At the DD-RSH-CAM level, N_O in cubic SrTiO₃ (remark: a further charge may be stable; this method missed its lab check) shows a highest stable charge of 3 e and a lowest stable charge of -1 e.